Simulation summary

1. Sr3InAlSi2 (Imm2), (010) surface, 4.8 Å film: DFT-PBEsol DOS near EF (about ±0.2 eV) 0.974 states/eV per atom
2. monoclinic PdAu2Sn2Sb2 (C2/m), (110) face, t_film = 7.9 Å: DFT-PBEsol DOS near EF (about ±0.2 eV) 0.382 states/eV per atom
3. tetragonal Sn4SbAs2 (I-42m), (101) face, t_film = 5.2 Å: r²SCAN+D3(BJ) DOS near EF (about ±0.2 eV) 0.516 states/eV per atom
4. WMoAl2 (P4mm), (110) surface, 4.6 Å film: DFT-r2SCAN DOS near EF (about ±0.2 eV) 0.338 states/eV per atom
5. PuOs2Si2 (I4/mmm), (100) surface, 4.1 Å film: DFT-r2SCAN (remark: doubtful) DOS near EF (about ±0.2 eV) 0.897 states/eV per atom, spin polarization near EF 31.94 %, largest on-site spin moment 5.019 μB
6. TiTa2W8 (C2/m), (100) surface, 15.6 Å film: r²SCAN+SOC DOS near EF (about ±0.2 eV) 0.657 states/eV per atom
7. tantalum diarsenide, (101)-oriented film, t ≈ 10 Å, outermost As atoms replaced with Ge: DFT-PBEsol DOS near EF (about ±0.2 eV) 0.407 states/eV per atom
8. MgSc2Pt2 (P4/mbm), (100) surface, 3.7 Å film: DFT-r2SCAN DOS near EF (about ±0.2 eV) 0.861 states/eV per atom